Relaxed structures from a DFT study of interstitial H at the (011) twin boundary in monoclinic HfO2

They can include metastable forms and reference structures, such as a clean host or a free molecule. Learned potentials proposed many of the starting structures, and made any amorphous part.

A periodic cell (1 H, 80 Hf and 160 O atoms, charge -1), relaxed in r2SCAN:
241
Lattice="-3.3708 10.3634 -10.4455 3.3708 10.3634 10.4455 14.469 0 5.2227" pbc="T T T"
Hf -2.486 10.583 -8.951
O -0.755 9.477 -8.658
O -1.72 11.236 -7.052
O 3.382 11.212 -7.031
Hf -0.018 10.139 -6.77
Hf 5.108 10.136 -6.758
O 3.933 8.619 -6.051
O -1.201 13.811 -6.051
O -1.185 8.63 -6.047
O 0.632 11.609 -5.354
O 5.73 11.604 -5.36
O 0.629 6.425 -5.343
O 1.126 9.098 -5.125
O 6.246 9.099 -5.128
O 1.116 14.274 -5.136
O 2.936 6.906 -4.409
O 2.942 12.089 -4.425
O 8.041 12.106 -4.443
Hf -0.457 13.16 -4.161
Hf 4.67 13.166 -4.154
Hf -0.443 7.984 -4.141
Hf 4.67 7.984 -4.146
Hf 1.758 5.391 -3.692
Hf 1.767 10.575 -3.717
Hf 6.901 10.599 -3.731
Hf 1.758 15.744 -3.725
O 8.62 9.505 -3.457
O 3.494 9.499 -3.447
O 3.48 14.672 -3.447
O 0.212 6.529 -2.735
O 5.315 6.507 -2.739
O 0.191 11.692 -2.742
O 5.313 11.691 -2.747
O 10.446 11.711 -2.75
O 0.184 16.863 -2.744
O 0.69 9.04 -2.516
O 5.806 9.02 -2.52
O 10.922 9.019 -2.518
O 0.684 14.199 -2.519
O 5.762 14.199 -2.498
O 0.667 3.848 -2.446
O 2.524 6.015 -1.805
O 7.621 6.03 -1.808
O 2.508 11.222 -1.817
O 7.624 11.229 -1.821
O 2.491 16.391 -1.82
Hf 9.355 10.159 -1.559
Hf 4.241 4.944 -1.54
Hf 4.243 10.145 -1.548
Hf 4.217 15.319 -1.533
Hf 1.389 2.28 -1.229
Hf 1.361 7.551 -1.119
Hf 6.452 7.556 -1.106
Hf 11.561 7.553 -1.101
Hf 1.329 12.727 -1.108
Hf 6.444 12.732 -1.102
Hf 11.536 12.727 -1.116
Hf 1.331 17.904 -1.106
O 3.137 3.367 -0.883
O 3.08 8.634 -0.837
O 8.182 8.632 -0.841
O 3.046 13.81 -0.823
O 8.14 13.822 -0.772
O 4.885 6.425 -0.129
O 9.99 6.43 -0.131
O 4.869 11.614 -0.133
O 9.971 11.615 -0.124
O 4.867 16.784 -0.117
O 5.401 3.918 0.096
O 0.25 9.125 0.09
O 5.38 9.102 0.091
O 10.488 9.106 0.093
O 0.252 14.28 0.096
O 5.356 14.278 0.113
O 10.463 14.273 0.12
O 0.256 19.441 0.097
O 0.688 3.64 0.289
O 2.147 1.666 0.776
H 1.356 3.128 0.826
O 2.074 6.916 0.798
O 7.192 6.91 0.796
O 12.295 6.91 0.807
O 2.063 12.087 0.796
O 7.173 12.075 0.806
O 12.293 12.075 0.791
O 2.07 17.255 0.797
O 7.175 17.266 0.819
Hf 3.851 2.797 1.065
Hf 8.917 2.795 1.076
Hf 3.783 7.97 1.065
Hf 8.914 7.987 1.066
Hf 3.789 13.162 1.077
Hf 8.895 13.161 1.09
Hf 3.789 18.341 1.08
Hf 0.798 5.412 1.509
Hf 6.022 5.396 1.507
Hf 11.13 5.383 1.503
Hf 0.893 10.572 1.502
Hf 6.003 10.565 1.505
Hf 11.122 10.574 1.508
Hf 11.114 15.746 1.514
Hf 0.896 15.751 1.509
Hf 6.002 15.751 1.52
O 2.628 4.282 1.778
O 7.749 4.315 1.774
O 12.829 4.309 1.778
O 2.625 9.504 1.771
O 7.736 9.495 1.78
O 12.844 9.492 1.787
O 2.619 14.673 1.792
O 7.722 14.671 1.806
O 12.839 14.666 1.785
O 4.456 1.326 2.481
O 9.561 1.322 2.482
O 4.441 6.502 2.478
O 9.553 6.514 2.482
O 4.436 11.689 2.476
O 9.547 11.684 2.491
O 4.432 16.87 2.494
O 9.543 16.864 2.496
O 4.949 3.839 2.704
O 10.054 3.838 2.71
O 4.928 9.013 2.704
O 10.042 9.022 2.708
O 4.923 14.201 2.727
O 10.036 14.198 2.722
O 4.936 19.381 2.711
O 10.047 19.371 2.706
O 1.604 6.036 3.403
O 6.755 6.031 3.404
O 11.84 6.033 3.422
O 1.632 11.216 3.409
O 6.738 11.209 3.418
O 11.859 11.219 3.411
O 1.632 16.398 3.416
O 6.738 16.392 3.427
O 11.855 16.39 3.415
Hf 3.331 4.946 3.655
Hf 8.484 4.952 3.681
Hf 3.352 10.13 3.675
Hf 8.463 10.134 3.682
Hf 13.587 10.138 3.685
Hf 3.354 15.318 3.698
Hf 8.464 15.316 3.697
Hf 13.583 15.315 3.683
Hf 13.533 5.02 3.775
Hf 5.579 2.366 4.12
Hf 10.714 2.353 4.122
Hf 5.568 7.531 4.107
Hf 10.671 7.555 4.126
Hf 5.563 12.722 4.125
Hf 10.685 12.726 4.123
Hf 5.572 17.911 4.131
Hf 10.687 17.907 4.124
O 12.504 3.336 4.301
O 7.302 3.447 4.389
O 2.18 8.618 4.385
O 7.297 8.614 4.381
O 12.404 8.625 4.392
O 2.185 13.802 4.4
O 7.296 13.796 4.4
O 12.408 13.806 4.397
O 12.423 18.969 4.387
O 14.3 1.216 5.04
O 3.991 6.418 5.083
O 9.105 6.431 5.09
O 14.297 6.506 5.084
O 4.006 11.594 5.077
O 9.113 11.605 5.096
O 14.222 11.623 5.091
O 9.114 16.791 5.103
O 14.228 16.784 5.094
O 9.619 3.92 5.312
O 4.494 9.076 5.304
O 9.606 9.095 5.318
O 4.487 14.273 5.349
O 9.606 14.278 5.325
O 6.303 6.892 6.011
O 11.425 6.89 6.024
O 6.307 12.078 6.029
O 11.422 12.084 6.026
O 11.424 17.267 6.028
Hf 13.149 2.95 6.238
Hf 2.916 7.964 6.285
Hf 8.034 7.96 6.285
Hf 13.148 7.984 6.291
Hf 2.898 13.184 6.319
Hf 8.034 13.159 6.299
Hf 13.151 13.162 6.296
Hf 13.153 18.342 6.296
Hf 5.147 10.533 6.688
Hf 10.252 10.568 6.728
Hf 10.253 15.753 6.733
Hf 10.239 5.388 6.755
O 6.883 9.475 6.983
O 11.977 9.493 7.004
O 6.866 14.674 6.998
O 11.982 14.678 7.003
O 11.834 4.23 7.124
O 8.654 6.508 7.715
O 13.72 6.533 7.739
O 3.591 11.666 7.659
O 8.684 11.68 7.704
O 13.79 11.689 7.706
O 13.796 16.87 7.706
O 4.069 9.006 7.919
O 9.187 9.008 7.929
O 14.291 9.025 7.927
O 9.184 14.194 7.926
O 14.29 14.198 7.931
O 14.268 3.873 7.979
O 5.907 11.144 8.593
O 10.992 11.208 8.632
O 10.961 6.042 8.659
Hf 12.687 4.949 8.927
Hf 7.632 10.109 8.902
Hf 12.715 10.13 8.908
Hf 12.717 15.319 8.907
Hf 14.915 7.541 9.342
Hf 9.828 12.723 9.338
Hf 14.929 12.722 9.343
Hf 9.809 7.542 9.355
O 6.439 8.608 9.61
O 11.538 8.624 9.624
O 11.553 13.797 9.61
O 13.345 6.424 10.34
O 8.274 11.588 10.312
O 13.358 11.605 10.315
O 13.848 9.093 10.542
O 13.853 14.279 10.539
O 8.739 9.088 10.55
O 15.659 6.895 11.245
O 10.562 12.085 11.249
O 15.664 12.076 11.245
Hf 12.278 7.973 11.524
Hf 9.392 10.564 11.958
Hf 14.5 10.559 11.953
O 11.113 9.493 12.228
O 16.228 9.484 12.214
O 15.227 11.17 13.856
Hf 16.963 10.122 14.129

A periodic cell (80 Hf and 160 O atoms), relaxed in r2SCAN:
240
Lattice="-3.3708 10.3634 -10.4455 3.3708 10.3634 10.4455 14.469 0 5.2227" pbc="T T T"
Hf -2.473 10.568 -8.937
O -0.747 9.491 -8.664
O -1.736 11.211 -7.034
O 3.377 11.211 -7.034
Hf -0.01 10.134 -6.761
Hf 5.103 10.134 -6.762
Hf 2.205 12.725 -6.326
O -1.182 8.62 -6.053
O 3.931 8.621 -6.053
O -1.183 13.802 -6.053
O 0.632 6.424 -5.35
O 5.746 11.606 -5.35
O 0.632 11.606 -5.35
O 1.127 9.095 -5.126
O 6.24 9.095 -5.126
O 1.127 14.277 -5.126
O 2.942 6.899 -4.423
O 2.942 12.081 -4.423
O 8.055 12.081 -4.423
Hf -0.446 7.977 -4.15
Hf 4.667 7.977 -4.15
Hf -0.446 13.159 -4.15
Hf 4.667 13.159 -4.15
Hf 1.769 5.386 -3.714
Hf 1.77 10.568 -3.714
Hf 6.883 10.568 -3.714
Hf 1.769 15.75 -3.714
O 3.495 9.49 -3.441
O 8.609 9.49 -3.442
O 3.495 14.672 -3.441
O 0.197 6.504 -2.739
O 5.31 6.504 -2.739
O 0.197 11.686 -2.739
O 5.31 11.686 -2.739
O 10.423 11.686 -2.739
O 0.197 16.868 -2.739
O 0.691 3.834 -2.515
O 0.691 9.015 -2.514
O 5.805 9.015 -2.514
O 10.918 9.015 -2.514
O 0.691 14.197 -2.514
O 5.805 14.197 -2.514
O 2.506 6.03 -1.812
O 7.62 6.029 -1.811
O 2.506 11.211 -1.812
O 7.62 11.211 -1.811
O 2.506 16.393 -1.811
Hf 4.232 4.952 -1.539
Hf 4.232 10.134 -1.539
Hf 9.345 10.134 -1.539
Hf 4.232 15.315 -1.539
Hf 1.333 2.362 -1.103
Hf 1.334 7.543 -1.103
Hf 6.447 7.543 -1.103
Hf 11.561 7.543 -1.103
Hf 1.334 12.724 -1.103
Hf 6.447 12.725 -1.103
Hf 11.561 12.725 -1.103
Hf 1.334 17.906 -1.103
O 3.059 3.439 -0.83
O 3.059 8.621 -0.83
O 8.173 8.62 -0.83
O 3.06 13.802 -0.83
O 8.173 13.802 -0.83
O 4.875 6.425 -0.127
O 9.988 6.424 -0.127
O 4.875 11.606 -0.127
O 9.988 11.606 -0.127
O 4.874 16.788 -0.127
O 0.255 3.914 0.097
O 5.369 3.913 0.097
O 0.256 9.095 0.097
O 5.369 9.095 0.097
O 10.483 9.095 0.097
O 0.256 14.277 0.097
O 5.369 14.277 0.097
O 10.483 14.277 0.097
O 0.256 19.459 0.097
O 2.07 1.718 0.8
O 2.07 6.899 0.8
O 7.184 6.899 0.8
O 12.297 6.899 0.8
O 2.071 12.081 0.8
O 7.184 12.081 0.8
O 12.297 12.081 0.8
O 2.07 17.263 0.8
O 7.184 17.263 0.8
Hf 3.796 2.795 1.073
Hf 8.909 2.795 1.073
Hf 3.796 7.977 1.073
Hf 8.91 7.977 1.073
Hf 3.796 13.159 1.073
Hf 8.91 13.159 1.073
Hf 3.796 18.34 1.073
Hf 0.898 5.386 1.508
Hf 6.012 5.386 1.508
Hf 11.125 5.386 1.508
Hf 0.898 10.568 1.508
Hf 6.012 10.568 1.508
Hf 11.125 10.568 1.508
Hf 0.898 15.749 1.509
Hf 6.012 15.75 1.509
Hf 11.125 15.749 1.508
O 2.623 4.308 1.781
O 7.737 4.308 1.781
O 12.851 4.308 1.781
O 2.624 9.49 1.781
O 7.738 9.49 1.781
O 12.851 9.49 1.781
O 2.624 14.672 1.781
O 7.738 14.672 1.781
O 12.851 14.672 1.781
O 4.439 1.323 2.484
O 9.552 1.322 2.484
O 4.439 6.504 2.484
O 9.552 6.504 2.484
O 4.439 11.686 2.484
O 9.553 11.686 2.484
O 4.439 16.868 2.484
O 9.553 16.868 2.484
O 4.933 3.834 2.708
O 10.047 3.834 2.708
O 4.934 9.015 2.708
O 10.047 9.015 2.708
O 4.934 14.197 2.708
O 10.047 14.197 2.709
O 4.933 19.379 2.708
O 10.047 19.379 2.709
O 1.635 6.03 3.411
O 6.748 6.03 3.411
O 11.862 6.029 3.411
O 1.635 11.211 3.411
O 6.749 11.211 3.411
O 11.862 11.211 3.411
O 1.635 16.393 3.411
O 6.749 16.393 3.411
O 11.862 16.393 3.411
Hf 3.36 4.952 3.684
Hf 8.474 4.952 3.684
Hf 13.587 4.952 3.684
Hf 3.361 10.133 3.684
Hf 8.474 10.133 3.684
Hf 13.588 10.133 3.684
Hf 3.361 15.315 3.684
Hf 8.474 15.315 3.684
Hf 13.588 15.315 3.684
Hf 10.689 2.361 4.12
Hf 5.576 7.543 4.12
Hf 10.69 7.543 4.12
Hf 5.576 12.724 4.12
Hf 10.69 12.724 4.12
Hf 5.576 17.906 4.12
Hf 10.69 17.906 4.12
O 7.301 3.439 4.393
O 12.414 3.439 4.393
O 2.188 8.62 4.393
O 7.302 8.62 4.393
O 12.415 8.62 4.393
O 2.189 13.802 4.392
O 7.302 13.802 4.393
O 12.416 13.802 4.393
O 12.415 18.984 4.393
O 14.23 1.243 5.095
O 4.003 6.424 5.095
O 9.117 6.424 5.096
O 14.23 6.425 5.095
O 4.003 11.606 5.096
O 9.117 11.606 5.096
O 14.23 11.606 5.095
O 9.117 16.788 5.095
O 14.23 16.788 5.096
O 9.611 3.913 5.32
O 4.498 9.095 5.32
O 9.611 9.095 5.32
O 4.498 14.277 5.32
O 9.611 14.277 5.32
O 6.313 6.899 6.022
O 11.426 6.899 6.022
O 6.313 12.081 6.023
O 11.427 12.081 6.023
O 11.426 17.263 6.023
Hf 13.151 2.795 6.296
Hf 2.925 7.977 6.295
Hf 8.038 7.977 6.295
Hf 13.152 7.977 6.295
Hf 2.925 13.159 6.295
Hf 8.038 13.159 6.295
Hf 13.152 13.159 6.295
Hf 13.152 18.34 6.295
Hf 10.254 5.386 6.731
Hf 5.14 10.568 6.731
Hf 10.254 10.568 6.731
Hf 10.254 15.749 6.731
O 11.979 4.309 7.004
O 6.866 9.49 7.004
O 11.979 9.49 7.004
O 6.866 14.672 7.004
O 11.98 14.672 7.004
O 8.681 6.504 7.707
O 13.794 6.504 7.707
O 3.568 11.686 7.707
O 8.681 11.686 7.707
O 13.795 11.686 7.707
O 13.795 16.868 7.707
O 14.289 3.834 7.931
O 4.062 9.015 7.931
O 9.176 9.015 7.931
O 14.289 9.015 7.931
O 9.176 14.197 7.931
O 14.289 14.197 7.931
O 10.99 6.03 8.634
O 5.877 11.212 8.634
O 10.99 11.211 8.634
Hf 12.716 4.952 8.907
Hf 7.602 10.134 8.906
Hf 12.716 10.133 8.907
Hf 12.716 15.315 8.907
Hf 9.818 7.543 9.343
Hf 14.932 7.543 9.342
Hf 9.818 12.724 9.343
Hf 14.932 12.724 9.343
O 6.43 8.621 9.615
O 11.544 8.62 9.615
O 11.544 13.802 9.615
O 13.359 6.425 10.318
O 8.245 11.606 10.318
O 13.359 11.606 10.318
O 8.74 9.095 10.542
O 13.853 9.095 10.543
O 13.853 14.277 10.542
O 15.668 6.899 11.245
O 10.555 12.081 11.245
O 15.668 12.081 11.245
Hf 12.28 7.977 11.518
Hf 9.382 10.568 11.954
Hf 14.496 10.568 11.954
O 11.108 9.49 12.227
O 16.222 9.49 12.227
O 15.232 11.211 13.857
Hf 16.958 10.134 14.129

A periodic cell (1 H, 80 Hf and 160 O atoms, charge -1), relaxed in r2SCAN:
241
Lattice="-3.3708 10.3634 -10.4455 3.3708 10.3634 10.4455 14.469 0 5.2227" pbc="T T T"
Hf -2.555 10.569 -8.83
O -0.714 9.615 -8.665
O -1.721 11.29 -7.004
O 3.412 11.282 -6.991
Hf 0.025 10.227 -6.73
Hf 5.149 10.214 -6.726
O -1.147 8.703 -6.031
O 3.971 8.696 -6.026
O -1.142 13.878 -6.01
O 0.664 6.508 -5.317
O 0.66 11.686 -5.311
O 5.784 11.685 -5.31
O 1.163 9.181 -5.093
O 6.28 9.177 -5.089
O 1.168 14.36 -5.086
O 2.974 6.99 -4.388
O 2.977 12.168 -4.38
O 8.1 12.162 -4.379
Hf -0.404 8.061 -4.117
Hf 4.708 8.059 -4.118
Hf -0.404 13.238 -4.109
Hf 4.714 13.239 -4.111
Hf 1.808 5.476 -3.688
Hf 1.806 10.646 -3.675
Hf 6.918 10.648 -3.674
Hf 1.81 15.83 -3.671
O 3.537 9.576 -3.41
O 8.656 9.58 -3.405
O 3.539 14.758 -3.407
O 0.232 6.586 -2.703
O 5.34 6.584 -2.703
O 0.231 11.765 -2.697
O 5.337 11.767 -2.698
O 10.416 11.769 -2.678
O 0.236 16.952 -2.696
O 0.743 3.915 -2.492
O 0.733 9.091 -2.478
O 5.843 9.09 -2.478
O 10.948 9.083 -2.465
O 0.733 14.276 -2.476
O 5.845 14.276 -2.476
O 2.541 6.103 -1.778
O 7.648 6.096 -1.764
O 2.538 11.28 -1.767
O 7.634 11.274 -1.757
O 2.541 16.467 -1.763
Hf 4.27 5.038 -1.51
Hf 4.273 10.214 -1.502
Hf 9.361 10.215 -1.48
Hf 4.272 15.395 -1.5
Hf 1.362 2.469 -1.12
Hf 1.374 7.62 -1.065
Hf 6.482 7.624 -1.068
Hf 11.598 7.608 -1.051
Hf 1.372 12.802 -1.064
Hf 6.479 12.806 -1.062
Hf 1.37 17.985 -1.06
Hf 11.591 12.808 -1.05
O 3.108 3.521 -0.762
O 3.103 8.69 -0.797
O 8.212 8.688 -0.793
O 3.104 13.872 -0.799
O 8.218 13.87 -0.799
O 4.917 6.506 -0.089
O 10.02 6.499 -0.082
O 4.907 11.686 -0.085
O 10.015 11.686 -0.073
O 4.908 16.872 -0.088
O 0.345 3.961 0.137
O 5.458 4.016 0.131
O 0.303 9.167 0.134
O 5.409 9.177 0.136
O 10.521 9.177 0.141
O 0.299 14.355 0.134
O 5.409 14.362 0.133
O 10.52 14.359 0.14
O 0.282 19.52 0.143
H 2.836 0.929 0.591
O 2.242 1.668 0.816
O 2.118 6.964 0.839
O 7.225 7.003 0.846
O 12.333 6.986 0.844
O 2.105 12.167 0.845
O 7.213 12.173 0.849
O 12.332 12.167 0.847
O 7.218 17.354 0.844
O 2.098 17.363 0.852
Hf 8.954 2.874 1.109
Hf 3.96 2.97 1.132
Hf 3.838 8.055 1.11
Hf 8.959 8.061 1.117
Hf 3.837 13.239 1.11
Hf 8.946 13.239 1.115
Hf 3.836 18.427 1.102
Hf 11.16 5.462 1.549
Hf 0.938 10.645 1.546
Hf 6.049 10.648 1.548
Hf 0.935 15.829 1.548
Hf 6.047 15.833 1.547
Hf 0.939 5.458 1.551
Hf 6.079 5.5 1.557
Hf 11.162 10.648 1.552
Hf 11.163 15.83 1.551
O 2.657 4.343 1.834
O 7.794 4.403 1.813
O 12.9 4.397 1.811
O 2.667 9.571 1.815
O 7.786 9.584 1.813
O 12.895 9.578 1.813
O 2.672 14.766 1.807
O 7.78 14.764 1.812
O 12.894 14.759 1.817
O 4.476 1.436 2.521
O 9.597 1.406 2.523
O 4.474 6.585 2.529
O 9.593 6.587 2.528
O 4.475 11.766 2.524
O 9.589 11.769 2.529
O 4.476 16.957 2.518
O 9.588 16.95 2.521
O 10.099 3.91 2.748
O 4.976 9.094 2.748
O 10.091 9.095 2.749
O 4.978 14.275 2.741
O 10.088 14.278 2.747
O 4.962 19.468 2.734
O 10.095 19.458 2.742
O 5.004 3.94 2.756
O 1.676 6.098 3.452
O 6.795 6.114 3.459
O 11.898 6.093 3.459
O 1.67 11.281 3.454
O 6.781 11.283 3.458
O 11.896 11.28 3.46
O 1.668 16.461 3.457
O 6.778 16.467 3.455
O 11.895 16.465 3.457
Hf 3.403 5.034 3.736
Hf 8.525 5.029 3.724
Hf 13.628 5.033 3.716
Hf 3.401 10.212 3.722
Hf 8.514 10.215 3.722
Hf 13.63 10.211 3.721
Hf 3.404 15.397 3.715
Hf 8.51 15.395 3.72
Hf 13.626 15.393 3.722
Hf 5.622 2.437 4.17
Hf 10.732 2.438 4.163
Hf 5.614 7.626 4.163
Hf 10.732 7.622 4.16
Hf 5.612 12.804 4.157
Hf 10.727 12.805 4.158
Hf 5.61 17.993 4.152
Hf 10.716 17.984 4.154
O 7.352 3.512 4.426
O 12.481 3.502 4.427
O 2.236 8.691 4.43
O 7.348 8.694 4.426
O 12.468 8.683 4.422
O 2.233 13.872 4.417
O 7.343 13.874 4.427
O 12.46 13.873 4.425
O 12.45 19.053 4.424
O 4.04 6.503 5.14
O 9.157 6.502 5.137
O 14.275 6.484 5.136
O 4.041 11.682 5.135
O 9.156 11.683 5.134
O 14.268 11.679 5.136
O 9.144 16.863 5.132
O 14.263 16.859 5.137
O 14.336 1.32 5.159
O 4.539 14.362 5.35
O 9.662 3.994 5.359
O 4.543 9.176 5.362
O 9.659 9.174 5.351
O 9.651 14.355 5.357
O 6.35 6.986 6.068
O 11.464 6.986 6.068
O 6.346 12.167 6.069
O 11.462 12.17 6.067
O 11.443 17.346 6.067
Hf 13.194 2.88 6.335
Hf 8.086 8.049 6.326
Hf 2.967 8.058 6.338
Hf 13.198 8.051 6.333
Hf 2.961 13.24 6.316
Hf 8.079 13.235 6.331
Hf 13.195 13.239 6.333
Hf 13.165 18.398 6.328
Hf 10.294 5.465 6.772
Hf 5.182 10.644 6.772
Hf 10.304 10.643 6.76
Hf 10.283 15.821 6.772
O 12.028 4.398 7.035
O 6.917 9.576 7.032
O 12.035 9.576 7.03
O 6.905 14.754 7.039
O 12.024 14.762 7.034
O 8.717 6.582 7.747
O 13.835 6.579 7.746
O 3.614 11.777 7.746
O 8.729 11.759 7.739
O 13.834 11.765 7.744
O 13.828 16.948 7.749
O 14.327 3.907 7.974
O 4.114 9.102 7.976
O 9.234 9.085 7.954
O 14.336 9.089 7.968
O 9.215 14.269 7.967
O 14.334 14.275 7.965
O 11.025 6.097 8.681
O 5.927 11.294 8.689
O 11.03 11.274 8.675
Hf 12.756 5.031 8.948
Hf 7.672 10.201 8.916
Hf 12.765 10.208 8.944
Hf 12.756 15.393 8.943
Hf 9.86 7.619 9.382
Hf 14.973 7.62 9.382
Hf 9.87 12.794 9.371
Hf 14.966 12.802 9.377
O 6.473 8.705 9.645
O 11.594 8.688 9.644
O 11.597 13.863 9.639
O 13.398 6.503 10.357
O 8.264 11.687 10.359
O 13.397 11.68 10.357
O 8.791 9.182 10.568
O 13.904 9.175 10.579
O 13.899 14.355 10.579
O 15.706 6.986 11.29
O 10.582 12.177 11.287
O 15.705 12.166 11.286
Hf 12.323 8.059 11.553
Hf 9.424 10.648 11.996
Hf 14.536 10.646 11.995
O 11.158 9.585 12.253
O 16.275 9.581 12.268
O 15.281 11.287 13.905
Hf 17.001 10.208 14.176

A periodic cell (1 H, 80 Hf and 160 O atoms, charge -1), relaxed in r2SCAN:
241
Lattice="-3.3708 10.3634 -10.4455 3.3708 10.3634 10.4455 14.469 0 5.2227" pbc="T T T"
Hf -2.281 10.382 -8.568
O -0.547 9.352 -8.347
O 1.237 11.539 -7.649
O -1.545 11.052 -6.702
O 3.563 11.059 -6.711
Hf 0.197 9.984 -6.433
Hf 5.303 9.992 -6.446
Hf 2.398 12.58 -6.009
O -0.984 8.466 -5.742
O 4.134 8.468 -5.744
O -0.985 13.649 -5.743
O 0.826 6.277 -5.033
O 0.826 11.46 -5.03
O 5.971 11.466 -5.027
O 1.326 8.952 -4.807
O 6.44 8.952 -4.812
H 9.818 11.246 -4.756
O 1.325 14.13 -4.814
O 3.13 6.768 -4.096
O 3.138 11.943 -4.103
O 8.339 11.893 -4.131
Hf -0.25 7.831 -3.834
Hf 4.864 7.833 -3.835
Hf -0.247 13.01 -3.833
Hf 4.869 13.014 -3.835
Hf 1.961 5.243 -3.399
Hf 1.967 10.424 -3.395
Hf 7.081 10.417 -3.397
Hf 1.97 15.595 -3.4
O 3.702 9.358 -3.134
O 8.83 9.362 -3.145
O 3.702 14.534 -3.132
O 0.386 6.363 -2.421
O 5.5 6.362 -2.419
O 0.387 11.539 -2.42
O 5.509 11.544 -2.424
O 10.619 11.584 -2.403
O 0.393 16.706 -2.431
O 0.89 3.692 -2.201
O 0.89 8.869 -2.199
O 6.015 8.872 -2.206
O 11.116 8.866 -2.198
O 0.892 14.043 -2.201
O 6 14.054 -2.192
O 2.689 5.866 -1.483
O 7.811 5.877 -1.49
O 2.699 11.057 -1.489
O 7.817 11.068 -1.499
O 2.696 16.227 -1.488
Hf 4.431 4.811 -1.231
Hf 4.434 9.989 -1.227
Hf 9.542 9.995 -1.219
Hf 4.429 15.166 -1.216
Hf 9.524 15.205 -1.181
Hf 1.539 2.233 -0.807
Hf 1.529 7.4 -0.789
Hf 6.644 7.397 -0.787
Hf 11.755 7.389 -0.78
Hf 1.528 12.575 -0.785
Hf 6.641 12.582 -0.782
Hf 11.749 12.584 -0.772
Hf 1.537 17.747 -0.787
O 3.248 3.259 -0.554
O 3.266 8.463 -0.53
O 8.374 8.474 -0.524
O 3.26 13.646 -0.518
O 8.372 13.656 -0.512
O 5.071 6.276 0.185
O 10.179 6.275 0.189
O 5.068 11.461 0.189
O 10.175 11.46 0.2
O 5.061 16.642 0.196
O 10.174 16.653 0.206
O 0.454 3.752 0.431
O 5.533 3.761 0.414
O 0.452 8.947 0.411
O 5.572 8.954 0.404
O 10.682 8.951 0.412
O 0.454 14.13 0.411
O 5.566 14.133 0.417
O 10.675 14.137 0.428
O 0.458 19.31 0.391
O 2.153 1.574 1.084
O 2.266 6.768 1.119
O 7.374 6.761 1.12
O 12.491 6.753 1.12
O 2.26 11.944 1.122
O 7.375 11.944 1.122
O 12.487 11.941 1.122
O 2.26 17.122 1.123
O 7.367 17.135 1.134
Hf 3.969 2.632 1.378
Hf 9.1 2.651 1.384
Hf 4 7.835 1.381
Hf 9.105 7.831 1.387
Hf 3.992 13.012 1.39
Hf 9.105 13.013 1.397
Hf 3.995 18.189 1.39
Hf 9.101 18.203 1.394
Hf 6.199 5.236 1.82
Hf 11.313 5.239 1.826
Hf 1.099 5.265 1.831
Hf 1.092 10.421 1.824
Hf 6.207 10.422 1.823
Hf 11.318 10.419 1.829
Hf 1.092 15.599 1.827
Hf 6.205 15.606 1.83
Hf 11.322 15.604 1.835
O 2.805 4.152 2.082
O 7.933 4.168 2.09
O 13.039 4.156 2.105
O 13.049 9.349 2.092
O 2.828 9.356 2.081
O 7.939 9.354 2.089
O 2.825 14.532 2.094
O 7.938 14.538 2.092
O 13.049 14.527 2.095
O 7.938 19.727 2.095
O 9.745 1.181 2.799
O 4.626 6.354 2.793
O 9.739 6.358 2.802
O 4.632 11.54 2.801
O 9.743 11.54 2.807
O 4.631 16.724 2.804
O 9.743 16.725 2.806
O 5.118 3.676 3.015
O 10.245 3.683 3.025
O 5.135 8.865 3.01
O 10.243 8.867 3.023
O 10.242 14.049 3.03
O 5.132 14.05 3.024
O 5.131 19.231 3.027
O 10.247 19.234 3.022
O 1.829 5.882 3.723
O 6.933 5.865 3.73
O 12.05 5.881 3.73
O 1.827 11.056 3.731
O 6.936 11.055 3.735
O 12.051 11.056 3.734
O 1.825 16.237 3.734
O 6.936 16.236 3.74
O 12.052 16.236 3.735
Hf 3.557 4.798 3.989
Hf 8.671 4.802 3.997
Hf 13.78 4.813 3.996
Hf 3.56 9.987 3.99
Hf 8.67 9.989 3.999
Hf 13.784 9.986 3.999
Hf 3.558 15.168 4.002
Hf 8.669 15.167 4.003
Hf 13.786 15.164 3.998
Hf 10.899 2.217 4.428
Hf 5.774 7.394 4.423
Hf 10.88 7.397 4.437
Hf 5.769 12.58 4.436
Hf 10.884 12.577 4.439
Hf 5.772 17.76 4.439
Hf 10.869 17.752 4.435
O 7.506 3.281 4.702
O 12.611 3.318 4.748
O 2.395 8.455 4.68
O 7.505 8.46 4.693
O 12.613 8.465 4.703
O 7.503 13.645 4.701
O 12.616 13.646 4.703
O 2.386 13.65 4.709
O 12.611 18.81 4.686
O 4.199 6.268 5.399
O 9.299 6.277 5.413
O 14.426 6.271 5.416
O 4.197 11.458 5.414
O 9.309 11.459 5.414
O 14.423 11.457 5.413
O 9.305 16.639 5.417
O 14.423 16.637 5.41
O 14.167 1.002 5.475
O 9.821 3.767 5.642
O 4.704 8.95 5.609
O 9.807 8.95 5.633
O 4.697 14.131 5.635
O 9.811 14.132 5.636
O 6.495 6.764 6.342
O 11.61 6.759 6.346
O 11.616 11.942 6.346
O 6.502 11.95 6.346
O 11.613 17.128 6.345
Hf 3.143 7.795 6.57
Hf 8.228 7.837 6.607
Hf 13.342 7.834 6.611
Hf 3.119 13.011 6.611
Hf 8.236 13.017 6.612
Hf 13.348 13.012 6.611
Hf 13.351 18.183 6.6
Hf 13.344 2.79 6.699
Hf 5.339 10.424 7.034
Hf 10.442 10.423 7.049
Hf 10.41 5.265 7.054
Hf 10.447 15.602 7.051
O 7.069 9.361 7.302
O 12.174 9.351 7.316
O 7.07 14.543 7.308
O 12.182 14.536 7.313
O 12.141 4.204 7.357
O 8.855 6.369 8.028
O 13.975 6.37 8.035
O 3.753 11.533 8.043
O 8.872 11.546 8.023
O 13.988 11.542 8.023
O 13.988 16.726 8.021
O 4.286 8.833 8.197
O 9.372 8.872 8.245
O 14.486 8.874 8.243
O 14.49 14.05 8.245
O 9.379 14.054 8.247
O 14.474 3.734 8.283
O 6.058 11.05 8.949
O 11.16 5.893 8.971
O 11.176 11.061 8.956
Hf 7.793 9.988 9.217
Hf 12.907 9.989 9.219
Hf 12.911 15.165 9.222
Hf 9.999 7.412 9.669
Hf 15.122 7.403 9.656
Hf 10.001 12.576 9.661
Hf 15.125 12.577 9.657
O 6.63 8.462 9.923
O 11.737 8.475 9.934
O 11.734 13.652 9.926
O 8.414 11.456 10.636
O 13.548 11.459 10.633
O 8.931 8.955 10.863
O 14.051 8.951 10.852
O 14.049 14.129 10.856
O 15.866 6.745 11.552
O 10.734 11.945 11.566
O 15.862 11.931 11.56
Hf 9.569 10.424 12.274
Hf 14.673 10.427 12.259
O 16.416 9.319 12.491
O 15.445 11.053 14.156
Hf 17.158 9.886 14.328
